Calculated properties

When a loss peak (mostly the Si-H stretch of SiH bonded to three Si; the higher in wavenumber of 2 such) in the infrared difference spectrum (after less before, reacting groups only, field normal to the surface, 20 cm-1 line width) of the step SiCl4(g) → SiCl3* + Cl* (at two bonded surface atoms (bare Si and bare Si)) on otherwise H-saturated Si(110) surface (cell area 1.3 nm²) is calculated with r2SCAN+rVV10 (remark: not checked against measurements; the product may have lower forms), the infrared intensity lost (per cell, as that of one line of the same height) is 20 km/mol. When the aqueous Si(OH)₃-OSiH₃ + H₃PO₄ reaction (Si–O cleavage, SiO₂ cluster model) (cluster-continuum, 1 added explicit waters, etchant at 1 M, addition–elimination via an adduct) is calculated with ωB97M-V/C-PCM//B3LYP-D4 (remark: this method missed its lab check), the Gibbs energy of the reactant complex relative to the separated reactants (25 °C) is 14.3 kJ/mol, the Gibbs energy of the first transition state relative to the separated reactants (Si-O forms, 25 °C) is 37.0 kJ/mol, the Gibbs energy of the first intermediate relative to the separated reactants (adduct, 25 °C) is 34.4 kJ/mol, the Gibbs energy of the second transition state relative to the separated reactants (H transfer, 25 °C) is 75.8 kJ/mol, the Gibbs energy of the second intermediate relative to the separated reactants (adduct, 25 °C) is 56.3 kJ/mol and the Gibbs energy of the third transition state relative to the separated reactants (Si-O breaks, 25 °C) is 54.5 kJ/mol. We ran r²SCAN on an extra Ti atom in amorphous fluorosilicate glass (SiOF) with 7% F (charge state 0, averaged over the lowest-energy site in each cell) (remark: this method missed its lab check; the glass is a bond-switching model) and found that its distance from Ti to its nearest atom is 1.84 Å. We ran r²SCAN on the bound O–vacancy pair, with the vacancy on the Al site, in V₂AlC (P6₃/mmc, #194) (remark: not checked against measurements) and found that its log10 of the vacancies per host atom needed to trap half of the O (100 °C) is -6.5, its log10 of the vacancies per host atom needed to trap half of the O (400 °C) is -4.2 and its log10 of the vacancies per host atom needed to trap half of the O (800 °C) is -3.1. We ran r²SCAN on As on C's site next to interstitial H in C (Fd-3m) (net spin 1 μB at charge +1 and 0 μB at charge 0, in a metastable form at charge 0) (remark: the pair isn't bound at some charges) and found that its mass-weighted displacement ΔQ between the charge states (+1/0) is 0.46 amu^½ Å and its largest displacement of an atom between the charge states (+1/0) is 0.14 Å. When near-surface N diffusion into the Si-terminated (112) slab of tetragonal WSi₂ (most weakly bound N adatom at a coverage of 9.7 atoms/nm² (8 per cell), the rest remaining adsorbed, from its most stable surface site to its most stable subsurface site within 2.15 Å of the surface) is calculated with r2SCAN+rVV10 + harmonic transition-state theory on rescaled rev-vdW-DF2 geometries and vibrations (remark: not checked against measurements; the layer reconstructs the surface, and other reconstructions may be lower; metastable, as a structure with one of the layer's atoms under the surface lies lower; the highest saddle may be that of a move along the surface), the log10 of the rate constant in s⁻¹ (200 °C) is -2.0, the log10 of the rate constant in s⁻¹ (300 °C) is 0.6 and the log10 of the rate constant in s⁻¹ (400 °C) is 2.5. When adsorbed SiH₂I on the Si-terminated tetragonal-phase MoSi₂(112) slab with a preadsorbed N(CH₃)₂ coverage of 4.0 nm⁻² (surface cell area 1.24 nm²) is calculated with r2SCAN+rVV10//rev-vdW-DF2 (remark: the same calculation in rev-vdW-DF2 missed its lab check on clean surfaces), the formation energy (against SiH4(g), HI(g) and H2(g)) is -1.29 eV and the change in adsorption energy from the clean surface (positive if weaker) is 0.53 eV. When the band of the O-H stretch of OH bonded to Si (one mode per cell) at the reacting site after the step O-H* + MoCl5 → O-MoCl4* + HCl on α-cristobalite SiO₂(101) with a single-silanol density of 4.9 nm⁻² (cell area 1.6 nm²) is calculated with PBEsol (remark: not checked against measurements; the product may have lower forms), the infrared intensity (per cell, field normal to the surface) is 8.2 km/mol. We ran ωB97X-D3(BJ) on gaseous PCl2(NiPr2)⁻ (doublet, anion of: dichloro(diisopropylamino)phosphine) and found that its Hirshfeld charge on the P atom is 0.14 e, its least positive Hirshfeld charge on one Cl atom is -0.46 e, its most positive Hirshfeld charge on one Cl atom is -0.45 e, its Hirshfeld charge on the diisopropylamido ligand is -0.24 e, its Hirshfeld spin population on the P atom is 0.70 and its Hirshfeld spin population on each Cl atom is 0.09. When the gas-phase dissociative electron attachment e⁻ + NbO(OH)(OiPr)2 → NbO(OiPr)2⁻ + OH is calculated with ωB97M-V//ωB97X-D3(BJ) (remark: not checked against measurements), the thermochemical threshold energy at 0 K is 4.17 eV. When a Se atom (in HSe; bonded to H, and to Ge of the surface) of reacted H2Se (split into HSe (on Ge) and H (on Ge)) on pristine p(2×2)-reconstructed Ge(100) with buckled dimers (adsorbate coverage of 0.78 per nm²) is calculated with HSE06 ΔSCF on r2SCAN+rVV10 geometries (remark: not checked against measurements; other products may be lower), the core-level Se 3d5/2 binding-energy shift (relative to Se bonded to 2 H in gaseous H2Se) is -3.47 eV. We ran HSE06 on interstitial N atom in the vicinity of the SiO₂/Si₃N₄ interface (3.1 Å from interface 1 on the a-Si₃N₄ side, q = +1: 1 N + 2 Si neighbours, q = -3: 3 Si neighbours) (remark: one site in one model; this method missed its lab check) and found that its isotropic N-14 hyperfine coupling of the atom with the most spin (charge state 0) is 26.2 MHz. We ran RPBE ΔSCF on r2SCAN+rVV10 geometries on an In atom (in C2H6In; bonded to 2 C, and to 4 W of the surface) of the adsorbed product of the step InMe3 → InMe2* + Me* on pristine tungsten (110) substrate (adsorbate coverage of 0.88 per nm²) (remark: its lab check passed, but had no case like this; its calibration, in a metal, may not carry over; the product may have lower forms) and found that its core-level In 3d5/2 binding energy (from the Fermi level, calibrated to one measured line) is 443.48 eV. We ran PW6B95-D3(BJ)//ωB97X-D3(BJ) on the gas-phase reaction Si(CH3)3(OCH3) + SiCl(OSiH3)3 → SiCl(CH3)3 + Si(OCH3)(OSiH3)3 (second reactant: a molecular model of a chloride; surface modeled: silica) (remark: not checked against measurements) and found that its reaction enthalpy at 298 K is -24.7 kJ/mol. When an O atom (bonded to 1 Ga and 2 Zn; to 2 Ga and 1 Zn without the defect; 3.11 Å from the defect) at an O vacancy (charge +2; the missing O was bonded to 1 Ga and 2 Zn; nearest metals Zn at 2.5 Å, Zn at 2.5 Å, Ga at 2.8 Å, Ga at 3.1 Å and Ga at 3.4 Å) in amorphous Ga-Zn-O with Ga:Zn = 1:1 is calculated with r²SCAN (remark: such values missed their lab check; a learned potential made the glass; includes a lasting rearrangement of the glass), the quadrupole coupling C_Q of ¹⁷O is 5.52 MHz and the field-gradient asymmetry η is 0.87. When a Zn atom (bonded to 4 O; 3.93 Å from the defect) at interstitial H (charge -1; as a hydroxyl; nearest metals Zn at 2.3 Å, Ga at 2.4 Å, Ga at 2.5 Å, Ga at 2.7 Å and Ga at 2.8 Å) in amorphous Ga-Zn-O with Ga:Zn = 2:1 is calculated with LAK on r2SCAN geometries (remark: such values missed their lab check; a learned potential made the glass; metals trap two of the electrons; includes a lasting rearrangement of the glass), the quadrupole coupling C_Q of ⁶⁷Zn is 35.2 MHz. When the reaction N2H4* → 2 NH2* on Ru(10-15) precovered with 1.8 PhEt per nm² (1.69 nm² cell, PhEt: ethylbenzene) is calculated with RPBE//rev-vdW-DF2 (remark: not checked against measurements), the reaction energy (each species adsorbed separately) is -2.50 eV. When substitutional germanium on the aluminum site neighboring substitutional germanium on the aluminum site in AlN (charge-state-specific ground-state geometry) is calculated with DD-r2SCAN (remark: the pair may not be bound; not checked against measurements), the lowest principal value of the elastic dipole (positive if it expands the crystal) (charge +2, Fermi level at the valence band top) is -5.8 eV, the middle principal value of the elastic dipole (positive if it expands the crystal) (charge +2, Fermi level at the valence band top) is -5.7 eV and the highest principal value of the elastic dipole (positive if it expands the crystal) (charge +2, Fermi level at the valence band top) is 14.7 eV. When a single Co adatom on a coherently strained Ag bilayer on a substrate of Pt(111) is calculated with RPBE (remark: the same calculation in r2SCAN+rVV10 missed its lab check on metal adatoms; the added element's arrangement is assumed), the adsorption energy from the free atom (negative if bound) is -1.915 eV. We ran HSE06 on substitutional bismuth on the selenium site in MgZn₇Se₈ (F4̄3m, #216) (ordered alloy, 16e site, 4 Zn neighbours at a mean 2.47 Å, pure elements as reservoirs) (remark: not checked against measurements) and found that its formation energy with Fermi level in mid gap is 3.41 eV, its most stable charge with Fermi level in mid gap is 0.00 e, its formation energy with Fermi level at valence band top (charge +2) is 2.44 eV, its formation energy with Fermi level at valence band top (charge +1) is 2.66 eV, its formation energy with Fermi level at valence band top (charge 0) is 3.41 eV and its formation energy with Fermi level at valence band top (charge -1) is 4.71 eV. We ran DD-r2SCAN on interstitial N in HfZrO4 (Pc) (net spin 0 μB at charge -1 and 1 μB at charge -2) (remark: one charge is never the lowest (negative U); the host also self-traps holes; from an extrapolated curve; such barriers missed their lab check, and real ones can be far lower) and found that its Marcus capture barrier (hole capture at charge -2) is 0.15 eV. When substitutional rhenium on the tungsten site neighboring substitutional chlorine on the selenium site in 2H-WSe₂ (P6₃/mmc, #194) (2H structure, lattice parameters fixed at measured values, net charge 0) is calculated with r²SCAN, the Bader charge of W (mean over 2 atoms 4.3 Å from the defect's centre) is 1.09 e, the Bader charge of Se (mean over 2 atoms 4.7 Å from the defect's centre) is -0.53 e and the Bader charge of W (one atom 5.3 Å from the defect's centre) is 1.09 e. When the Ge-Ge bond oxidation of Ge(GeH₃)₃-GeH₃ (germanium cluster model) by H₂O₂ with HF in aqueous solution (microsolvated by 3 additional waters, 1 M etchant with its components preassociated, oxidation in a single step) is calculated with r2SCAN-D4/SMD//B3LYP-D4 (remark: this method missed its lab check), the Gibbs energy of the reactant complex relative to the separated reactants (25 °C) is 25.2 kJ/mol, the Gibbs energy of the transition state relative to the separated reactants (2 Ge-O bonds form, Ge-Ge breaks, O-O breaks and H transfer, 25 °C) is 101.3 kJ/mol and the Gibbs energy of the product complex relative to the separated reactants (25 °C) is -322.1 kJ/mol. When a C atom (in CH3; bonded to 3 H, and to Ti of the surface) of the adsorbed product of the step InMe3 → InMe2* + Me* on bare TiN(100) (coverage 0.86 per nm²) is calculated with RPBE ΔSCF on r2SCAN+rVV10 geometries (remark: its lab check passed, but had no case like this; the product may have lower forms), the core-level C 1s binding energy (from the Fermi level, calibrated to one measured line) is 282.95 eV.